Compound & Symmetry & System & Theory & Remark & Result \\
\hline
hexagonal Si (silicon) & P6$_{3}$/mmc & Zr substituting for Si at the I3-type (T2) stacking fault on the (0001) plane, in the q = 0 charge state & r²SCAN (VASP) & - & Bader charge of Zr (on the site nearest the fault plane) 1.4 e; shortest Zr-Si distance (on the site nearest the fault plane) 2.537 Å; displacement of Zr off its site (on the site nearest the fault plane) 0.91 Å; Bader charge of Zr (far from the fault) 1.3 e; shortest Zr-Si distance (far from the fault) 2.550 Å; displacement of Zr off its site (far from the fault) 1.05 Å \\
AlN (aluminum nitride) & - & As replacing Al, charge state +2, free-carrier scattering neglected, defect concentration 1 × 10²⁰ cm⁻³ & HSE06 (partly with r²SCAN force constants) + T-matrix and Boltzmann transport & the same calculation in r2SCAN missed its lab check on dopants that give free carriers; the defect's scattering is probably a little low & mean phonon-defect scattering rate (2 THz) 0.47 ns⁻¹; mean phonon-defect scattering rate (3 THz) 2.8 ns⁻¹; mean phonon-defect scattering rate (4 THz) 11 ns⁻¹; mean phonon-defect scattering rate (6 THz) 94 ns⁻¹; mean phonon-defect scattering rate (8 THz) 82 ns⁻¹; mean phonon-defect scattering rate (12 THz) 82 ns⁻¹ \\
the gas-phase dissociative ionization e⁻ + InCl2(OH) → InCl(OH) + Cl⁺ + 2 e⁻ & - & - & ωB97M-V//ωB97X-D3(BJ) & not checked against measurements & thermochemical threshold energy at 0 K 16.72 eV \\
amorphous oxide with a metal composition of In:Ga:Zn = 4:2:3 & - & O atom (bonded to 1 In, 1 Ga and 2 Zn; 3.91 Å from the defect) at interstitial H (charge +1; as a hydroxyl; nearest metals Zn at 2.4 Å, In at 2.4 Å, In at 2.7 Å, In at 2.8 Å and In at 3.0 Å) & LAK on r²SCAN geometries & such values missed their lab check; a learned potential made the glass & quadrupole coupling C_Q of ¹⁷O -2.69 MHz \\
amorphous oxide with a metal composition of In:Ga:Zn = 3:2:1 & - & O atom (neighbours Ga at 1.85 Å (which has 4 O), Zn at 1.96 Å (4 O), In at 2.07 Å (4 O); 3.66 Å from the defect) at an O vacancy holding one H (charge 0; as H on metal; the missing O was bonded to 3 In; nearest metals In at 2.0 Å, In at 2.3 Å, In at 2.5 Å, In at 3.0 Å and In at 3.5 Å) & HSE06 on r²SCAN geometries & a learned potential made the glass; it may ionize in a larger cell; this form is never the stable one in HSE06 & net s spin on the atom (in its PAW sphere) 0.008 electrons; net p spin on the atom (in its PAW sphere) 0.061 electrons \\
gaseous AuCl & - & name: gold monochloride & r²SCAN-D4//ωB97X-D3(BJ) & not checked against measurements & vertical electron affinity 2.18 eV; adiabatic electron affinity 2.27 eV; anion vertical detachment energy 2.54 eV \\
shorted AlN thin-film capacitor (wurtzite structure, (0001) orientation) with WN(0001) electrodes terminated by tungsten & - & ferroelectric thickness 8 cation layers, mismatch strain applied to NiAs-type WN, abrupt junctions, one domain, layer 1 next to the electrode that P points away from & r²SCAN+rVV10 & not checked against measurements & density of states at the Fermi level in cation plane 1 0.012 per eV per cation; density of states at the Fermi level in cation plane 2 0.0010 per eV per cation; density of states at the Fermi level in cation plane 3 0.00011 per eV per cation; density of states at the Fermi level in cation plane 4 1.7e-05 per eV per cation; density of states at the Fermi level in cation plane 5 9.6e-05 per eV per cation; density of states at the Fermi level in cation plane 6 0.00064 per eV per cation \\
clean (0001) facet of α-phase Al$_{2}$O$_{3}$ & - & ordered monolayer of the alcohol C12H26O (R-OH → RO* + H*, R = dodecyl, H* on a surface anion), surface density 2.56 molecules per nm², 1 in each cell & optB88-vdW on rev-vdW-DF2 geometries & not checked against measurements & reaction energy per molecule (from the uncoated surface and the gas, negative if favourable) -3.04 eV \\
Ir (iridium) & - & substitutional Au & RPBE & the same calculation in PBEsol missed its lab check & isotropic principal value of the elastic dipole (positive if it expands the crystal) 6.7 eV \\
[NbOF(OH)$_{3}$(H$_{2}$O)]⁻ = [NbOF(OH)$_{4}$]²⁻ + H⁺ (aqueous) & - & - & LC-ωPBE-D3(BJ)/SMD//B3LYP-D4 with no outer waters and a literature proton hydration energy & the same calculation in ωB97M-V/SMD missed its lab check; the method's mean absolute error on like measurements is 4.1 log units & pKa at 25 °C 16.2 \\
low-density a-InGaZnO$_{4}$ (ρ = 5.53 g/cm³) & - & In atom (neighbours O at 2.17, 2.17, 2.20, 2.22, 2.29 and 2.31 Å; nearest metal Zn at 3.04 Å; 4.66 Å from the defect) at an O vacancy (charge +1; the missing O was bonded to 1 Ga and 2 Zn; nearest metals Ga at 1.6 Å, Zn at 1.9 Å, Ga at 3.0 Å, Zn at 3.2 Å and Ga at 3.7 Å) & HSE06 on r²SCAN geometries & not checked against measurements; a learned potential made the glass; this method's Ga and In couplings were 30 to 70% too small in two measured radicals; the isotropic part lacks core polarization; this form is never the stable one in HSE06 & isotropic ¹¹⁵In hyperfine coupling 34.8 MHz; principal ¹¹⁵In hyperfine value (smallest in size) 34.1 MHz; principal ¹¹⁵In hyperfine value (middle in size) 34.5 MHz; principal ¹¹⁵In hyperfine value (largest in size) 35.8 MHz \\
clean ($\bar{1}$11) facet of m-ZrO$_{2}$ & - & reaction Zr(acac)4* + 4 H* (on O) → Zr vacancy holding 4 H + Zr(acac)4(g) at a top Zr atom (originally bonded to 6 O), simulation cell with a 1.33 nm² cross-section parallel to the surface & ωB97M-V//r²SCAN+rVV10 & not checked against measurements; a state may be metastable; crowded by its periodic images & desorption energy of the etch product 4.42 eV \\
vacancy-compensated ZB Al$_{0.75}$Sc$_{0.25}$N (4.17% of cation sites and 4.17% of N sites vacant) & - & σ = 0, single SQS configuration, Al$_{34}$Sc$_{12}$N$_{46}$ & r²SCAN+rVV10 & - & effective coordination number of Sc 3.8; mean bond length of Sc 2.073 Å; effective coordination number of Al 3.9; mean bond length of Al 1.897 Å; effective coordination number of N 3.7; mean bond length of N 1.924 Å \\
substitutional F on the O site in amorphous In-Ga-O (In:Ga = 1:5) & - & Ga–O bond distances of 1.84, 1.90 and 1.98 Å at this oxygen site before the defect is introduced & HISS & a learned potential made the glass; not checked against measurements; one site in one model; in a larger cell the conduction band may take its electrons & transition level below conduction band (+1/-1) -0.59 eV \\
one Ca atom on free-standing graphene with a four-atom hole (one C and its three neighbours) & - & where it lands & r²SCAN+rVV10 & - & Bader charge of Ca 1.56 e; Hirshfeld moment of Ca 0.00 μB; net spin moment 0 μB; shortest Ca-C distance 2.56 Å \\
the aqueous cleavage of the Si-H bond of SiH2(GeH3)-H (a cluster model of SiGe) by HF2⁻ & - & 3 further explicit waters, etchant at 1 mol/L, associative path & PBE0-D3(BJ)/SMD//B3LYP-D4 & this method missed its lab check & Gibbs energy of the reactant complex relative to the separated reactants (25 °C) 29.5 kJ/mol; Gibbs energy of the first transition state relative to the separated reactants (Si-F forms, 25 °C) 63.7 kJ/mol; Gibbs energy of the intermediate relative to the separated reactants (adduct, 25 °C) 56.5 kJ/mol; Gibbs energy of the second transition state relative to the separated reactants (Si-H breaks and H transfer, 25 °C) 72.6 kJ/mol; Gibbs energy of the product complex relative to the separated reactants (25 °C) -33.4 kJ/mol \\